Calculated properties

formula, case, method, remark, ΔG‡ component at 25 °C from the electronic energy in vacuum [kJ mol⁻¹], continuum solvation correction ΔΔG_solv to the free-energy barrier at 25 °C [kJ mol⁻¹], zero-point component ΔE_ZPE of the Gibbs activation energy at 25 °C [kJ mol⁻¹], "ΔH‡_thermal (25 °C, excl. ZPE) [kJ mol⁻¹]", "ΔG‡ − ΔH‡ at 25 °C (entropic term, −TΔS‡) [kJ mol⁻¹]"
aqueous cleavage of the Si-Br bond of Si(SiH3)3-Br (a cluster model of silicon after a halogen's etch) by water (helped by NH4⁺), "explicit solvation by 3 further H2O, 1 mol dm⁻³ etchant, by an associative mechanism", ωB97M-V/SMD//B3LYP-D4, this method missed its lab check, 28.7, -59.3, 10.2, -0.9, 56.4
the aqueous cleavage of the Ge-H bond of Ge(GeH3)3-H (a cluster model of germanium) by HF, "3 further explicit waters, etchant at 1 mol/L, direct path with no adduct", ωB97M-V/SMD//B3LYP-D4, this method missed its lab check; ωB97M-V's barriers for Ge and SiGe are far above those from measured etch rates, 188.0, -79.9, -7.7, 3.9, 44.2
"cleavage of the Si–O bond of Si(CH₃)(OH)₂–OSiH₃, a molecular model of a low-κ organosilicate dielectric, by HF together with HCl in water", "associative reaction path, 1 M etchant as a preformed complex, 3 added explicit waters", ωB97M-V/SMD//B3LYP-D4, this method missed its lab check, -40.2, 35.0, 9.2, 0.7, 53.3
aqueous cleavage of the Si-O bond of Si(OSiH3)2(CH3)-OSiH3 (a cluster model of a low-k organosilicate) by HF with acetic acid, "associative reaction path, 1 M etchant as a preformed complex, 3 added explicit waters", ωB97M-V/SMD//B3LYP-D4, this method missed its lab check, 4.9, -3.7, 7.4, -2.8, 65.7